First-principles data

clean Mo(110), surface Mo atom (bonded to 10 Mo, and to 2 F of the adsorbate; 0.1 Å above the adsorbate-free surface's top heavy atom) beside reacted ClF3 (split into Cl (on Mo) and 3 × F (on Mo)), coverage = 0.89/nm2; r2SCAN on r2SCAN+rVV10 geometries (remark: other products may be lower); Bader atomic charge q(Mo) in the electronic ground state 0.33 e; QTAIM charge of Mo in the presence of the core hole, including the hole's charge -0.07 e